First-principles data

| Crystal | Symmetry | Case | Functional | Remark | Result |
|---|---|---|---|---|---|
| Hf0.5Zr0.5O2:La,Ta (6.25 and 6.25 cat%, respectively) in the monoclinic P21/c phase | - | fully relaxed, single Hf14Zr14La2Ta2O64 SQS | r²SCAN+rVV10 | - | density 8.014 g/cm³; effective polar phonon frequency 330 cm-1 |
| HfO2:Y,Nb (6.25 and 6.25 cat%, respectively) in the monoclinic P21/c phase | - | epitaxial constraint: polar phase (001), biaxial strain -2%, orientation of lowest energy for this phase, 1 SQS, Hf28Y2Nb2O64 | r²SCAN+rVV10 | - | density 9.901 g/cm³; effective polar phonon frequency 359 cm-1 |
| TaN | Fm-3m | randomly placed Ta vacancies, 12.0 per 100 lattice sites, or 24% of the Ta sites | PBEsol | the perfect host distorts too | density 12.5 g/cm³; volume change from the perfect crystal with as many sites (uncertain by 0.5 points or more) -4.1 % |
| wurtzite GaN with Lu on 33.3% of the cation sites | - | (0001) film at +1% biaxial strain, one quasi-random Ga32Lu16N48 cell | r²SCAN+rVV10 | - | density 7.611 g/cm³; effective polar phonon frequency (perpendicular to c) 499 cm-1; effective polar phonon frequency (along c) 422 cm-1 |
| solid Zn4(C2H7N2)4(Et)4 (C2H7N2 has SMILES CN(C)[NH-]) | - | 4 formula units per primitive cell of the P21/c molecular crystal | rev-vdW-DF2 | - | density 1.562 g/cm³; lattice constant along the unique axis 14.507 Å |
| Ti-doped polar orthorhombic HfO2 (Pca2₁) with Ti on 6.25% of cation sites | - | (111) film, 0% epitaxial strain, one Hf30Ti2O64 SQS supercell | r²SCAN+rVV10 | - | density 10.242 g/cm³; effective polar phonon frequency 302 cm-1 |
| polar Pca2₁ orthorhombic Hf0.5Zr0.5O2 | - | (111) film, -3% epitaxial strain, one Hf16Zr16O64 SQS supercell | r²SCAN+rVV10 | - | density 8.570 g/cm³; effective polar phonon frequency 327 cm-1 |
| polar orthorhombic (Pca21) HfO2 with Ce on 6.25% of the cation sites | - | (111) film at +3% biaxial strain, one quasi-random Hf30Ce2O64 cell | r²SCAN+rVV10 | - | density 9.925 g/cm³; effective polar phonon frequency 264 cm-1 |
| Sc-doped polar orthorhombic Hf0.5Zr0.5O2 (Pca2₁) with Sc on 12.5% of cation sites and charge-compensating vacancies on 3.12% of O sites | - | (111) film, -2% epitaxial strain, one Hf14Zr14Sc4O62 SQS supercell | r²SCAN+rVV10 | the polar phase is strongly distorted | density 7.825 g/cm³; effective polar phonon frequency 255 cm-1 |
| polar orthorhombic (Pca21) HfO2 with Al on 6.25% of the cation sites and Nb on 6.25% of the cation sites | - | (001) film, 0% epitaxial strain, one Hf28Al2Nb2O64 SQS supercell | r²SCAN+rVV10 | - | density 9.931 g/cm³; effective polar phonon frequency 306 cm-1 |
| polar Pca2₁ orthorhombic ZrO2 | - | (001) growth plane, 0% biaxial strain | r²SCAN+rVV10 | - | density 6.036 g/cm³; effective polar phonon frequency 307 cm-1 |
| NiAl | Pm-3m | antisite disorder, long-range order parameter 0.91, where 1 is ordered and 0 random | PBEsol | - | density 6.02 g/cm³; volume change from the perfect crystal with as many sites (uncertain by 0.5 points or more) 1.2 % |
| Ca-doped polar orthorhombic ZrO2 (Pca2₁) with Ca on 3.12% of cation sites and charge-compensating vacancies on 1.56% of O sites | - | (111) film, +1% epitaxial strain, one Zr31CaO63 SQS supercell | r²SCAN+rVV10 | - | density 5.838 g/cm³; effective polar phonon frequency 292 cm-1 |
| tetragonal (P42/nmc) ZrO2:Ga with Ga at a cation-site fraction of 12.5% and compensating V_O at an O-site fraction of 3.12% | - | epitaxial constraint: polar phase (111), biaxial strain -2%, orientation of lowest energy for this phase, 1 SQS, Zr28Ga4O62 | r²SCAN+rVV10 | the tetragonal cell is distorted, and is tetragonal only on average | density 6.001 g/cm³; effective polar phonon frequency 285 cm-1 |
| cubic Al (aluminum) | Fm-3m | randomly distributed H interstitials, c = 2.9/100 per lattice site | PBEsol | - | density 2.75 g/cm³; volume change from the perfect crystal with as many sites (uncertain by 0.5 points or more) 0.7 % |
| Ga-doped polar orthorhombic ZrO2 (Pca2₁) with Ga on 6.25% of cation sites and charge-compensating vacancies on 1.56% of O sites | - | (111) film, +3% epitaxial strain, one Zr30Ga2O63 SQS supercell | r²SCAN+rVV10 | the polar phase is strongly distorted | density 5.815 g/cm³; effective polar phonon frequency 275 cm-1 |
| tetragonal (P42/nmc) HfO2 with Sr on 3.12% of the cation sites and compensating vacancies on 1.56% of the O sites | - | clamped to the polar phase's (111) plane at -3% biaxial strain, in its own lowest orientation, one quasi-random Hf31SrO63 cell | r²SCAN+rVV10 | the tetragonal cell is distorted, and is tetragonal only on average | density 10.254 g/cm³; effective polar phonon frequency 283 cm-1 |
| tetragonal (P42/nmc) ZrO2:Mg with Mg at a cation-site fraction of 3.12% and compensating V_O at an O-site fraction of 1.56% | - | epitaxial constraint: polar phase (111), biaxial strain -1%, orientation of lowest energy for this phase, 1 SQS, Zr31MgO63 | r²SCAN+rVV10 | - | density 6.009 g/cm³; effective polar phonon frequency 207 cm-1 |
| TiC | Fm-3m | randomly placed H atoms on C sites, 5.8 per 100 lattice sites, or 12% of the C sites | PBEsol | - | density 4.90 g/cm³; volume change from the perfect crystal with as many sites (uncertain by 0.5 points or more) 0.1 % |
| Si-substituted HfO2 with the tetragonal P42/nmc structure and an Si cation fraction of 6.25% | - | epitaxial constraint: polar phase (111), biaxial strain 0%, orientation of lowest energy for this phase, 1 SQS, Hf30Si2O64 | r²SCAN+rVV10 | the tetragonal cell is distorted, and is tetragonal only on average | density 10.034 g/cm³; effective polar phonon frequency 125 cm-1 |
| polar orthorhombic (Pca21) Hf0.5Zr0.5O2 with Sc on 6.25% of the cation sites and compensating vacancies on 1.56% of the O sites | - | (001) film at 0% biaxial strain, one quasi-random Hf15Zr15Sc2O63 cell | r²SCAN+rVV10 | - | density 7.966 g/cm³; effective polar phonon frequency 309 cm-1 |
| w-AlN with 6.25% Zr and 2.08% compensating vacancies on the cation sublattice | - | (0001) film, -2% epitaxial strain, one Al44Zr3N48 SQS supercell | r²SCAN+rVV10 | - | density 3.561 g/cm³; effective polar phonon frequency (perpendicular to c) 678 cm-1; effective polar phonon frequency (along c) 528 cm-1 |
| lanthanum-doped Hf0.5Zr0.5O2, monoclinic P21/c polymorph, 6.25% cation-site substitution, 1.56% of O sites vacant as compensation | - | epitaxial constraint: polar phase (001), biaxial strain -2%, orientation of lowest energy for this phase, 1 SQS, Hf15Zr15La2O63 | r²SCAN+rVV10 | - | density 8.112 g/cm³; effective polar phonon frequency 350 cm-1 |
| polar orthorhombic (Pca21) ZrO2 with Sc on 6.25% of the cation sites and Ta on 6.25% of the cation sites | - | stress-free, one quasi-random Zr28Sc2Ta2O64 cell | r²SCAN+rVV10 | - | density 6.222 g/cm³; effective polar phonon frequency 307 cm-1 |
| holmium-doped Hf0.5Zr0.5O2, monoclinic P21/c polymorph, 6.25% cation-site substitution, 1.56% of O sites vacant as compensation | - | fully relaxed, single Hf15Zr15Ho2O63 SQS | r²SCAN+rVV10 | - | density 7.954 g/cm³; effective polar phonon frequency 344 cm-1 |
| cubic TaC (tantalum monocarbide) | Fm-3m | random distribution of O on the C sublattice, defect-to-lattice-site ratio 2.9:100, corresponding to 6% of the carbon positions | PBEsol | - | density 14.6 g/cm³; volume change from the perfect crystal with as many sites (uncertain by 0.5 points or more) 0.3 % |
| amorphous ZnSnO3 | - | - | r²SCAN+rVV10 | a learned potential made the glass | density 6.42 g/cm³ |
| tetragonal (P42/nmc) ZrO2 with La on 6.25% of the cation sites and W on 3.12% of the cation sites | - | stress-free, one quasi-random Zr29La2WO64 cell | r²SCAN+rVV10 | - | density 6.244 g/cm³; effective polar phonon frequency 223 cm-1 |
| tetragonal (P42/nmc) HfO2:Mg with Mg at a cation-site fraction of 3.12% and compensating V_O at an O-site fraction of 1.56% | - | epitaxial constraint: polar phase (001), biaxial strain 0%, orientation of lowest energy for this phase, 1 SQS, Hf31MgO63 | r²SCAN+rVV10 | the tetragonal cell is distorted, and is tetragonal only on average; the atoms moved further after the cell was relaxed, which leaves some stress | density 10.275 g/cm³; effective polar phonon frequency 232 cm-1 |
| cubic Ir (iridium) | Fm-3m | randomly distributed C interstitials, c = 2.9/100 per lattice site | PBEsol | - | density 22.3 g/cm³; volume change from the perfect crystal with as many sites (uncertain by 0.5 points or more) 1.7 % |
| polar o-phase HfO2 with Zr on 25% of cation sites, the dopants occupying neighbouring cation planes one after another, perpendicular to the Pca2_1 c axis | - | Hf24Zr8O64 supercell, zero stress | r²SCAN+rVV10 | - | density 9.410 g/cm³; effective polar phonon frequency 311 cm-1 |
| tetragonal (P42/nmc) ZrO2:Co with Co at a cation-site fraction of 9.38% and compensating V_O at an O-site fraction of 4.69% | - | fully relaxed, single Zr29Co3O61 SQS | r²SCAN+rVV10 | - | density 5.953 g/cm³; effective polar phonon frequency 252 cm-1 |